{"formula": "O interstitial in low-density amorphous InGaZnO4 (4.75 g/cm³)", "case": "at a site where it rests at charge 0 as a peroxide ion, with O bonded to Ga at 1.84 Å, and O bonded to Zn at 1.90 Å, In at 2.18 Å", "xc": "r²SCAN", "remark": "a learned potential made the glass; not checked against measurements, and a related check on crystals missed; the RPA puts such levels lower in energy; one site in one model", "transition level below conduction band (0/-2) [eV]": 0.84}
{"formula": "W (110), bare", "case": "MoCl5 adsorbed on a full inhibitor layer of diethyl disulfide (bound by Et2S2 → 2 C2H5S*; 2.7 per nm²), A = 1.48 nm² per cell", "xc": "rev-vdW-DF2//r2SCAN+rVV10", "remark": "not checked against measurements; the inhibitors move aside, over an unknown barrier", "molecular adsorption energy (negative if bound) [eV]": -3.64}
{"formula": "CuAl2", "sg": "I4/mcm", "case": "interstitial Al, in an open site, not as a dumbbell, lowest such form found", "xc": "r²SCAN", "relaxation volume (96-site supercell) [Å³]": 25.7}
{"formula": "rutile cell of 16 TiO2 formula units in which 1 Mg and 2 Ta occupy Ti sites", "case": "lowest-energy configuration found, relaxed to zero stress, space group Cm, parent rutile axes with a ≤ b", "xc": "DFT-LDA", "remark": "not checked against measurements; the rutile cell can't hold a distortion that may lower it", "lattice constant a [Å]": 4.580, "lattice constant b [Å]": 4.580, "lattice constant c [Å]": 2.942, "volume per formula unit [Å³]": 30.85, "largest deviation of a cell angle from 90° [degrees]": 0.1}